Calculated properties

1. ThFe2CSi in Cmcm, neutral Si-site vacancy, 30-atom cell: DFT-r2SCAN (remark: doubtful) density of states within about 0.4 eV of the Fermi level 0.542 states/eV per atom, spin polarisation near the Fermi level 2.46 %, net spin moment of the cell 2.992 μB, largest spin moment on one atom 2.252 μB
2. In2AsBi in P4mm, ultrathin sheet, 1 layer: DFT-r2SCAN (remark: doubtful) work function 4.25 eV